Computed values

Task: estimate the RPBE//rev-vdW-DF2 result for RhCl on Rh(111) with 6.0 preadsorbed N atoms per nm² (cell cross-section 1.01 nm^2) (remark: the same calculation in rev-vdW-DF2 missed its lab check on clean surfaces; the layer has a lower arrangement that the search missed).
Answer: E_form (ref. Rh(s), HCl(g), H2(g)) 0.60 eV and ΔE_ads relative to the clean surface (positive = weaker adsorption) 0.07 eV

Q: What does hybrid DFT (HSE06) give for an interstitial N2 molecule in amorphous InGaZnO4 (cooled at 3 K/ps) (at a site beside a void where it rests at charge 0 as an N2 molecule, with N bonded to Zn at 2.18 Å, and N bonded to In at 2.42 Å, Fermi level at the conduction band minimum, against N2 gas) (remark: a learned potential made the glass; not checked against measurements; without dispersion; one site in one model)?
A: The E_form, charge state 0 is 1.55 eV.

Q: What does r²SCAN ΔSCF on r²SCAN+rVV10 geometries give for an N atom (bonded to 2 C and Si, and to Ru of the surface) of intact adsorbed SiH3(NMe2) on Ru(0001) surface with a 1/4 ML p(2×2) oxygen adlayer in hcp hollow sites (adsorbed at an areal density of 0.99/nm²) (remark: not checked against measurements; at best metastable, as a reacted form is lower)?
A: The core-level N 1s binding-energy shift (relative to N bonded to 2 C and Si in gaseous SiH3(NMe2), after adding the adsorbate-free surface's work function) is -0.06 eV, the initial-state part of the N 1s shift (relative to N bonded to 2 C and Si in gaseous SiH3(NMe2), after adding the adsorbate-free surface's work function) is 2.54 eV and the final-state (screening) part of the N 1s shift (relative to N bonded to 2 C and Si in gaseous SiH3(NMe2), after adding the adsorbate-free surface's work function) is -2.60 eV.

Task: estimate the rev-vdW-DF2//r²SCAN+rVV10 result for the reaction O-H* + SiMe3(OEt) → O-SiMe2(OEt)* + CH4 (first ligand exchange) on a-SiO2 surface, OH coverage 4.1 nm⁻² (periodic surface cell, 1.45 nm²) (remark: r2SCAN+rVV10 missed its lab check on barriers; a higher saddle may lie on the way; one patch of a glass that a learned potential made; the saddle covers only part of the step).
Answer: transition-state energy relative to the adsorbed state 1.66 eV, ΔE‡ measured from the infinitely separated reactants 0.63 eV, backward barrier from the adsorbed products 2.33 eV and overall reaction barrier, maximum energy rise from any state to a subsequent state, including product desorption 1.66 eV

Task: estimate the scalar-relativistic ωB97M-V result for a free pair of neutral fluorine and rhodium atoms (head-on impact, CM-frame energies, lowest electronic state obtained) (remark: not checked against measurements).
Answer: internuclear separation at closest approach for E = 1 eV 1.435 angstrom, internuclear separation at closest approach for E = 3 eV 1.383 angstrom, internuclear separation at closest approach for E = 10 eV 1.264 angstrom, internuclear separation at closest approach for E = 30 eV 1.093 angstrom, internuclear separation at closest approach for E = 100 eV 0.864 angstrom and internuclear separation at closest approach for E = 300 eV 0.661 angstrom

Task: estimate the ωB97M-V//ωB97X-D3(BJ) result for the gas-phase ion-pair formation e⁻ + InMe(SiMe3) → InMe⁻ + SiMe3⁺ + e⁻ (remark: not checked against measurements).
Answer: 0 K thermochemical threshold energy 7.08 eV

Q: What does r²SCAN molecular dynamics give for one impact of a neutral 15 eV He atom on bare W(100) (incident along the normal, on a line that passes 0.93 Å from W at the top and 1.44 Å from W 1.5 Å below the top, slab at 0 K, depths below the host's highest atom, negative above it) (remark: one trajectory, not a mean)?
A: The slab kinetic energy at 101.9 fs is 0.64 eV.

Q: What does r²SCAN+rVV10 give for CO adsorbed on 4H-SiC(0001), with one OH on each top Si atom (coverage 1.02 per nm², intact) (remark: an idealized termination)?
A: The closest nonbonded contact between adsorbate C and surface H is 2.51 angstrom and the largest C-O bond length change upon adsorption is 0.000 angstrom.

Task: estimate the optB88-vdW//rev-vdW-DF2 result for an adlayer of NO on Si-terminated C54-TiSi2(111) (1.36 nm² cell) (remark: not checked against measurements; the surface itself rearranges; at best metastable in rev-vdW-DF2; a structure isn't fully relaxed).
Answer: average binding energy per adsorbate at 10.3 per nm², with negative meaning bound -2.16 eV

Task: estimate the DFT (r2SCAN) result for an O atom (bonded to 1 In and 2 Ga at 1.87 to 2.10 Å) in a-In-Ga-O (cation ratio In:Ga = 3:1) (quenched sample no. 2, free of defects) (remark: such values missed their lab check; a learned potential made the glass).
Answer: ¹⁷O quadrupole coupling C_Q (eQV_zz/h) 5.89 MHz and electric-field-gradient (EFG) asymmetry η 0.26

Task: estimate the transition-state theory with Eckart tunneling on PBE0-D3(BJ)//ωB97X-D3(BJ) result for the gas-phase abstraction Pt(acac)2 + H → Pt(CH3C(O)CHC(CH2)O)(acac) + H2 (acac: acetylacetonate) (remark: not checked against measurements).
Answer: log10 rate constant (cm3 molecule-1 s-1, 100 °C, high-P limit) -12.2, log10 rate constant (cm3 molecule-1 s-1, 200 °C, high-P limit) -11.8, log10 rate constant (cm3 molecule-1 s-1, 300 °C, high-P limit) -11.5 and log10 rate constant (cm3 molecule-1 s-1, 400 °C, high-P limit) -11.2

Task: estimate the hybrid DFT (HSE06) result for Zr on Hf's site next to a vacancy of O in monoclinic HfO2 (P21/c) (on the O site with 3 Hf neighbours at a mean 2.08 Å, net spin 1 μB at charge +1 and 0 μB at charge 0, in a metastable form at charge 0) (remark: such values missed their lab check).
Answer: emission FWHM at 0 K for electron capture in charge state +1 0.46 eV

Task: estimate the hybrid DFT (HSE06) result for interstitial vanadium in diamond cubic elemental silicon (in the lowest-energy configuration along its migration path) (remark: the same calculation in r2SCAN missed its lab check).
Answer: V_rel (q = +2, EF = VBM) 8.6 Å^3 and V_rel (q = +2, EF = CBM) 2.9 Å^3

Task: estimate the hybrid DFT (HSE06) result for O-vacancy defect near the interface of an amorphous Al2O3 film on amorphous In3GaZn2O8 (layer: amorphous Al2O3, distance from interface 1: 1.2 Å, bonded atoms: 3 Al) (remark: one site in one model; one charge is only metastable; not converged with the cell's size; a lower structure may be missing; this method missed its lab check; includes rebonding).
Answer: total mass-weighted displacement, +2/0 22.9 amu^½ Å

Task: estimate the HSE06 on r²SCAN geometries result for an O atom (bonded to 3 In and 1 Ga; to 3 In and 1 Zn without the defect; 3.89 Å from the defect) at an O vacancy holding one H (charge -1; as H on metal; the missing O was bonded to 1 In, 1 Ga and 2 Zn; nearest metals Zn at 2.1 Å, In at 2.3 Å, Zn at 2.3 Å, Ga at 2.5 Å and Ga at 3.4 Å) in amorphous In-Ga-Zn oxide (In:Ga:Zn = 1:1:2) (remark: such values missed their lab check; a learned potential made the glass; metals trap two of the electrons, and in HSE06 such forms are almost never as stable as charge +1; includes a lasting rearrangement of the glass).
Answer: ¹⁷O quadrupole coupling C_Q (eQV_zz/h) 2.64 MHz

Task: estimate the optB88-vdW//rev-vdW-DF2 result for CH3O* on Si-terminated Mo5Si3(110) (remark: the same calculation in rev-vdW-DF2 missed its lab check).
Answer: E_form (ref. CH4(g), H2O(g), H2(g)) -0.21 eV

Task: estimate the DFT (LDA) result for (Mg, Zr)-codoped w-AlN with Mg on 16.7% and Zr on 16.7% of cation sites ((0001) film, biaxial strain ε = +1%, one quasi-random cation arrangement in an Al32Mg8Zr8N48 cell) (remark: the same calculation in r2SCAN+rVV10 missed its lab check).
Answer: electromechanical coupling coefficient k_t² 27.1 %

Task: estimate the ωB97M-V//ωB97X-D3(BJ) result for the gas-phase dissociative ionization e⁻ + MeSH → SMe⁺ + H + 2 e⁻ (parent molecule: methanethiol) (remark: not checked against measurements).
Answer: 0 K thermochemical threshold energy 12.86 eV

Task: estimate the DFT (r2SCAN) result for Sc on B's site in BN (F-43m) (in its lowest form at each charge) (remark: not checked against measurements).
Answer: relaxation volume of the defect with charge 0 13.6 Å^3, formation energy sensitivity to equibiaxial tensile strain in the (001) plane for the defect with charge 0, ∂E_form/∂ε -523 meV/% and slope of defect formation energy vs. axial tensile strain, uniaxial stress in the [110] direction, q = 0 -263 meV/%

Q: What does r²SCAN+rVV10//rev-vdW-DF2 give for C6H6 on Mo(110) with 8.0 preadsorbed O atoms per nm² (cell cross-section 1.12 nm^2) (remark: the same calculation in rev-vdW-DF2 missed its lab check on clean surfaces; the layer rearranges into a higher form than its reference, and a lower one may exist)?
A: The energy of adsorption (negative = exothermic) is -1.97 eV and the ΔE_ads relative to the clean surface (positive = weaker adsorption) is 0.83 eV.

Task: estimate the r²SCAN+rVV10 result for Sb_Ga point defect in suspended monolayer GaSe (remark: not checked against measurements).
Answer: neutral defect formation energy (solid antimony and solid gallium references) 2.56 eV

Task: estimate the PBEsol ΔSCF on r²SCAN geometries result for an O atom (bonded to 3 Hf at 2.02 to 2.15 Å; 1.6 Å from the defect's centre; 3.1 Å into the amorphous HfO2 from the electrode's outer plane) at an O vacancy (2.2 Å into the amorphous HfO2 from the electrode's outer plane) in a stack of amorphous HfO2 between Ru(0001) electrodes (remark: atoms' shifts narrowly missed their lab check; one small model of the interface; the stack has a lower, rebuilt form; includes a wider rearrangement of the stack; the shift's zero is unsure by a few tenths of an eV).
Answer: O 1s BE shift (reference: mean peak position in defect-free amorphous HfO2, 3–5.5 Å from the metal) 0.02 eV, frozen-orbital (initial-state) contribution to the O 1s BE shift relative to the mean line of defect-free amorphous HfO2 at 3–5.5 Å from the metal 0.28 eV and final-state (screening) contribution to the O 1s binding-energy shift with respect to the mean peak position 3–5.5 Å from the metal in amorphous HfO2 without the defect -0.26 eV

Task: estimate the DFT (PBEsol) result for the band of the N-H stretch of weakly hydrogen-bonded NH bonded to three Al (one mode per cell) at the reacting site after the step N-H* + SiMe3(NMe2) → N-SiMe3* + HNMe2 on NH2/H-terminated AlN(10-10) (one NH2 on each surface Al, one H on each surface N) (supercell cross-section 0.9 nm²) (remark: the product may have lower forms).
Answer: harmonic vibrational wavenumber ν̃ 3267 cm-1

Task: estimate the TASK on r²SCAN geometries result for Si (Fd-3m) doped with 0.781 at.% substitutional Te (3.9×10²⁰ cm⁻³) (periodic dopants in the neutral charge state, lattice vectors of the r2SCAN-relaxed undoped host, spin-orbit effects omitted) (remark: not checked against measurements).
Answer: calculated EC − EV of the undoped host 1.024 eV

Q: What does ωB97X-D3(BJ) give for the gas-phase reaction HfI4 + Si(OH)(OSiH3)3 → Hf(OSi(OSiH3)3)I3 + HI (second reactant: a molecular model of a lone silanol; surface modeled: silica) (remark: another of the model's groups binds in the highest saddle, which may lie too low)?
A: The activation entropy at 298 K and 1 bar relative to the separated reactants on the singlet surface is -231.2 J/(mol K) and the ΔE_ZPE (singlet TS minus separated reactants) is -8.0 kJ/mol.

Q: What does LAK give for an O vacancy in a stack of amorphous Al2O3 between Mo(110) electrodes with 6.2 more O per nm² (5.9 Å from the electrode's outer plane at interface 2, in the amorphous Al2O3, at a site bonded to 3 Al, 8.9×10¹³ per cm²) (remark: one site in one model; not checked against measurements)?
A: The defect formation energy for electrons exchanged with the electrode Fermi level, with respect to O2 molecules is 6.65 eV, the O scavenging energy, site to electrode interstitial (negative if favorable) is 5.62 eV and the interface segregation energy of O from this site, nearer interface (negative if favourable) is 2.58 eV.

Task: estimate the ωB97M-V//ωB97X-D3(BJ) result for the gas-phase reaction Hf(CH3)2Cp2 + Si(OH)(OSiH3)3 → Hf(OSi(OSiH3)3)(CH3)Cp2 + CH4 (second reactant: a molecular model of a lone silanol; surface modeled: silica) (remark: not checked against measurements).
Answer: heat of reaction ΔH at 298 K -210.0 kJ/mol, ΔGr at 1 bar and 100 °C -178.2 kJ/mol, ΔGr at 1 bar and 200 °C -168.8 kJ/mol, ΔGr at 1 bar and 300 °C -159.1 kJ/mol and ΔGr at 1 bar and 400 °C -149.2 kJ/mol

Q: What does LC-ωPBE-D3(BJ)/SMD//B3LYP-D4 give for the aqueous cleavage of the Ge-Si bond of GeH(GeH3)(SiH3)-SiH3 (a cluster model of SiGe) by F⁻ (3 further explicit waters, etchant at 1 mol/L, direct path with no adduct) (remark: this method missed its lab check; no saddle was found, so a constrained structure stands in for it)?
A: The Gibbs free energy change from the isolated reactants to the first transition state, where the germanium–fluorine bond forms and the germanium–silicon bond breaks, at 25 °C is 190.0 kJ/mol and the Gibbs free energy of TS2 (Ge–O bond formation) relative to the separated reactants at 25 °C is 193.8 kJ/mol.

Q: What does rev-vdW-DF2 give for COH* → CO* + H* on Al/Co-terminated CoAl(110)?
A: The dTS(O-H), breaking bond is 1.29 angstrom, the rigid-slab imaginary frequency at the first-order saddle point, given as a positive number is 1579 cm-1, the Bader charge on the adsorbate in the transition state (net) is -0.69 e and the E_ZPE(TS) − E_ZPE(IS) is -0.20 eV.

Q: What does r²SCAN + a Boltzmann size-effect model give for D019 Al3Y (J ⟂ [-12-10] within the (10-11) surface plane, single crystal, Fuchs-Sondheimer-type diffuse surfaces with p = 0) (remark: not checked against measurements; its bulk resistivity comes from a calculation that missed its lab check)?
A: The square-wire resistivity at 295 K and 5 nm linewidth is 60.3 μΩ-cm, the square-wire resistivity at 295 K and 10 nm linewidth is 38.5 μΩ-cm and the square-wire resistivity at 295 K and 20 nm linewidth is 27.5 μΩ-cm.

Q: What does rev-vdW-DF2 give for one Si atom filling a single Al vacancy 4.4 Å beneath the Al/Ir-terminated (110) facet of IrAl (remark: this method missed its lab check on pure metals)?
A: The substitution energy of Si for Al relative to bulk Si and bulk Al is 0.98 eV.

Q: What does PBEsol on r²SCAN+rVV10 geometries give for a free-standing (011) film of 4 cation layers cut from polar orthorhombic (Pca21) ZrO2 (polar axis c, 1×2 cell, with 1 × (O²⁻ added on the positive face and O²⁻ taken off on the negative face) per 76 Å² cell, faces named by its polarization as cut) (remark: not checked against measurements; the film left that phase as it relaxed, and what it became depends on the search; rough, as the bare film leaves this phase)?
A: The total-energy difference from the pristine slab per charge pair introduced at the surfaces (negative = stabilizing) is 2.177 eV.